First-principles data

Within PBEsol, orthorhombic Bi4TeSO12 [C222] is found to have an average volume per atom of 13.9 Å³ per atom.
Within vdW-DF-C09, rhombohedral LuC3O6H3 [R3m] is found to have a formation energy per atom of -1.52 eV atom⁻¹.